second transition state in the aqueous cleavage of the Si-O bond of Si(CH2OH)(OH)2-OSiH3 (a cluster model of a low-k film or a silane's monolayer) by HF, 3 further explicit waters, etchant at 1 mol/L, associative path; at this point: 2 H transfers by B3LYP-D4/C-PCM => Si-O distance (bond to the leaving group) 1.850 Å, magnitude of the imaginary frequency 565 cm-1
bixbyite In2O3 [Ia-3], interstitial H next to interstitial O, net spin 1 μB at charge +2 and 0 μB at charge +1, in a metastable form at charge +2 by DFT-HSE06 (remark: the pair isn't bound at some charges; the host itself traps this carrier about as well) => transition level above valence band (+2/+1) 0.24 eV, transition level below conduction band (+2/+1) 2.36 eV
Q³ α-cristobalite SiO$_{2}$(101) surface (4.9 SiOH nm⁻²), band of the antisymmetric Si-C stretch of CH3 bonded to Si (mixed with the motion of the slab's own bonds; rock of CH3 bonded to Si; 2 modes per cell) at the reacting site before the step O-SiMe3* + MoO2Cl2 → O-MoO2Cl* + SiMe3Cl (earlier: SiMe3(NMe2) binds at O-H and loses NMe2 as HNMe2), supercell cross-section 1.6 nm² by rev-vdW-DF2 => mean length of the stretching bonds 1.870 Å
monoclinic Ga$_{2}$O$_{3}$, defect pair of a Sn-on-Ga substitution and a Be-on-Ga substitution, charge +1, spin 1/2, on the Ga site with 4 O at a mean 1.84 Å and the Ga site with 6 O at a mean 2.00 Å, about Cs symmetry, nucleus: Sn with 6 O at 2.02 to 2.09 Å, part of the defect, 3.58 Å from the atom with the most spin by PBEsol on HSE06 geometries => net spin on the atom (in its Voronoi cell) 0.000 electrons
otherwise passivated Si(001)-(2×1):Cl surface, reaction Ga(CH3)3(g) → Ga(CH3)2* + CH3* (dissociative adsorption) at the two atoms of one dimer (bare Si and bare Si), slab area 2.36 nm² per cell by HSE06-D3(BJ)//r2SCAN+rVV10 (remark: not checked against measurements) => adsorption energy before reaction (negative if bound) -1.34 eV, reaction energy (from the separated reactants to the product) -3.23 eV
amorphous In-Ga oxide (In:Ga = 3:1), O atom (of a hydroxyl; neighbours In at 2.14 Å (which has 6 O), In at 2.16 Å (5 O); H at 0.991 Å; 0.99 Å from the defect) at interstitial H (charge -1; as a hydroxyl; nearest metals Ga at 2.4 Å, In at 2.4 Å, In at 2.5 Å, In at 2.7 Å and In at 3.5 Å) by HSE06 on r2SCAN geometries (remark: such values missed their lab check; a learned potential made the glass; metals trap two of the electrons, and in HSE06 such forms are almost never as stable as charge +1; includes a lasting rearrangement of the glass; the sign means little, as η is near 1) => quadrupole coupling C_Q of ¹⁷O 4.63 MHz, field-gradient asymmetry η 0.98
an N vacancy with added 2 H near the interface of Al2SiO5 on GaN(0001), 1.5 Å into the GaN from interface 1, the Ga face, (0001), of GaN against Al2SiO5 by DFT-HSE06 (remark: one site in one model) => net spin moment (charge state +2) 1 μB, largest Hirshfeld spin of one atom, on Ga (charge state +2) 0.40 μB
Li-doped rocksalt Zn$_{0.67}$Mg$_{0.33}$O with 8.33% cation substitution and charge-compensating vacancies on 4.17% of the oxygen sites, zero pressure, one Zn$_{28}$Mg$_{16}$Li$_{4}$O$_{46}$ SQS by DFT-PBEsol (remark: the same calculation in r2SCAN+rVV10 missed its lab check) => energy relative to the wurtzite phase 15.0 meV per formula unit
CH$_{3}$CH(CH$_{3}$)OH* → CH$_{3}$CH(CH$_{2}$)OH* + H* on Mo(110) already carrying 10.7 × 10¹⁴ F adatoms/cm², cell cross-section 1.12 nm^2 by harmonic transition-state theory on r2SCAN+rVV10//rev-vdW-DF2 (remark: the same calculation in rev-vdW-DF2 missed its lab check on clean surfaces' barriers; the layer has a lower arrangement that the search missed; the layer rearranges into a higher form than its reference, and a lower one may exist; may be too fast, as any rise to the separated fragments isn't counted) => log10 of the forward rate constant in s⁻¹ (200 °C) 1.0, log10 of the forward rate constant in s⁻¹ (300 °C) 2.9, log10 of the forward rate constant in s⁻¹ (400 °C) 4.3
gaseous Si(allyl)H3, name: (allyl)silane by binary-encounter-Bethe (BEB) theory on G0W0 levels//ωB97X-D3(BJ) (remark: not checked against measurements) => electron-impact ionization rate coefficient (Maxwellian electrons, kT = 2 eV) 2.8e-16 m³/s, electron-impact ionization rate coefficient (Maxwellian electrons, kT = 3 eV) 2.5e-15 m³/s, electron-impact ionization rate coefficient (Maxwellian electrons, kT = 5 eV) 1.7e-14 m³/s, electron-impact ionization rate coefficient (Maxwellian electrons, kT = 10 eV) 8.9e-14 m³/s
hydroxylated hexagonal La$_{2}$O$_{3}$(0001) with a surface OH concentration of 10.0 × 10¹⁴ cm⁻², C atom (in C7H12NOZr; bonded to H, 2 C and Zr; one of 5 alike) of the adsorbed product of the step O-Zr(C5H5)(NMe2)2* + H2O → O-Zr(C5H5)(NMe2)(OH)* + HNMe2 (earlier: ZrCp(NMe2)3 binds at O-H and loses NMe2 as HNMe2), adsorbate coverage of 0.83 per nm² by r2SCAN ΔSCF on r2SCAN+rVV10 geometries (remark: not checked against measurements; one of several forms of this termination; the surface is metastable, as it has a lower form; the product may have lower forms) => initial-state part of the C 1s shift (relative to C bonded to H, 2 C and Zr in gaseous ZrCp(NMe2)3) -0.92 eV
amorphous In-Ga-Zn oxide (In:Ga:Zn = 3:2:1), Ga atom (bonded to 4 O; 3.72 Å from the defect) at interstitial H (charge +1; as a hydroxyl; nearest metals In at 2.3 Å, In at 2.5 Å, In at 2.6 Å, Zn at 2.7 Å and In at 2.8 Å) by LAK on r2SCAN geometries (remark: such values missed their lab check; a learned potential made the glass) => quadrupole coupling C_Q of ⁷¹Ga 15.5 MHz
wurtzite AlN with P on 8.33% of the anion sites, stress-free, Al48P4N44 cell, lowest unconstrained path found for polarization reversal in 48 formula units by DFT-r2SCAN (remark: not checked against measurements) => switching barrier 82.6 meV per formula unit
a bilayer of PtSSe (S-Pt-Se from the bottom) in AbC BaC stacking, sites lettered from the bottom, anions in capitals by HSE06-D3(BJ) on r2SCAN+rVV10 geometries (remark: not checked against measurements) => electrostatic potential step (vacuum above minus below) 1295.9 mV
the gas-phase abstraction GaF3 + GeH3 → GaF2 + GeH3F by transition-state theory with Eckart tunneling on ωB97M-V//ωB97X-D3(BJ) (remark: overstated, as the saddle lies below the reactants) => log10 of the reaction probability per collision (100 °C, high-pressure limit) -2.2, log10 of the reaction probability per collision (200 °C, high-pressure limit) -2.6, log10 of the reaction probability per collision (300 °C, high-pressure limit) -2.8, log10 of the reaction probability per collision (400 °C, high-pressure limit) -2.9
monoclinic HfO2 [P21/c], Sc on Hf's site, charge +1, spin 1, about C1 symmetry, nucleus: O with 3 Hf at 2.05 to 2.20 Å, 4.03 Å from the atom with the most spin by DFT-HSE06 (remark: a lower, rearranged state exists) => isotropic ¹⁷O hyperfine coupling a -9.63 MHz, axial ¹⁷O hyperfine coupling b (A∥ = a + 2b) -8.62 MHz, quadrupole coupling eQVzz/h of ¹⁷O -2.14 MHz, field-gradient asymmetry η 0.77, net spin on the atom (in its Voronoi cell) 0.100 electrons, net s spin on the atom (in its PAW sphere) 0.003 electrons
single CuInP2S6-type layer of AgLaP2S6, uniform switching path, fixed lattice constants, at the barrier top by r2SCAN+rVV10 (remark: not checked against measurements) => Ag-S distance (Ag with 6 neighbors) 2.77 Å, La-S distance (La with 6 neighbors) 2.91 Å
vacancy-compensated La-doped Pca2₁ Hf$_{0.25}$Zr$_{0.75}$O$_{2}$, La on 6.25% of cation sites and vacancies on 1.56% of O sites, zero stress, single Zr$_{23}$Hf$_{7}$La$_{2}$O$_{63}$ SQS, single domain, axis 1 ∥ long axis, axis 3 ∥ P (fluorite reference) by DFT (LDA) (remark: not checked against measurements) => piezoelectric constant e33 -1.76 C/m², piezoelectric constant e31 -1.17 C/m², piezoelectric constant e32 -1.68 C/m², piezoelectric constant e15 -0.19 C/m², piezoelectric constant e24 0.69 C/m²
OH-terminated monoclinic ZrO$_{2}$(-111) (4.5 bridging OH nm⁻²), band of the Hf-Cl stretch of Cl bonded to Hf (one mode per cell) at the reacting site before the step O-HfCl3* + H2O → O-HfCl2(OH)* + HCl (earlier: HfCl4 binds at O-H and loses Cl as HCl), supercell cross-section 1.3 nm² by rev-vdW-DF2 (remark: such values missed their lab check in r2SCAN+rVV10; less sure, as it couples to atoms that were held) => harmonic wavenumber 335 cm-1
RuO$_{2}$ (110) surface, no adsorbates, etch step NF3(g) → F (on 1 Ru) + NF2 (on 1 Ru) (NF3 breaking its N-F bond), 1.18 nm^2 surface supercell by r2SCAN+rVV10 (remark: not checked against measurements; r2SCAN+rVV10's magnetism here may be an artefact) => adsorption energy before reaction (negative if bound) -0.82 eV, reaction energy (from the separated reactants to the product) -2.82 eV
surface-hydroxylated α-Al$_{2}$O$_{3}$(0001) with bridge-bonded OH at an areal density of 15.3 nm⁻², band of the bend of OH bonded to two Al (the higher in wavenumber of 2 such; 5 modes per cell) at the reacting site before the step O-H* + RuCp2 → O-Ru(C5H5)* + CpH, supercell cross-section 1.4 nm² by rev-vdW-DF2 (remark: such values missed their lab check in r2SCAN+rVV10) => harmonic wavenumber (intensity-weighted mean) 917 cm-1
ZB GaAs, defect pair of an O-on-As substitution and an O-on-As substitution, charge +2, C2v symmetry, atom: the other of the defect's two O, with 3 Ga as neighbours by DFT-r2SCAN => single-atom (Einstein) wavenumber (stiffest axis, with all other atoms held) 409 cm-1, single-atom (Einstein) wavenumber (middle axis, with all other atoms held) 381 cm-1, single-atom (Einstein) wavenumber (softest axis, with all other atoms held) 266 cm-1
tetragonal (P42/nmc) ZrO2 with La on 6.25% of the cation sites, Sc on 6.25% of the cation sites and compensating vacancies on 3.12% of the O sites, stress-free, one quasi-random Zr28La2Sc2O62 cell by r2SCAN+rVV10 (remark: the tetragonal cell is distorted, and is tetragonal only on average) => volume per cation site 33.99 Å³
Cu substituting for Co at the coincidence interface of B20 CoSi(001) with O-terminated α-quartz SiO2(0001), one solute atom per 1.54 nm², matched at 8:7 surface cells, rotated by 0°, SiO2 strained by 2.9% and 1.8% by DFT-PBEsol (remark: the same calculation in r2SCAN missed its lab check; an idealized interface, with no sites tried inside the SiO2; the partner has distorted; the host has moments that may be an artifact; the interface was relaxed in a higher electronic state; the fracture surfaces are metastable; the conductor would break within itself first; the bare oxygen-rich face may have a lower form) => Rice-Wang change in the work of separation per solute atom (negative if embrittling) (solute on the CoSi fracture surface) -0.28 eV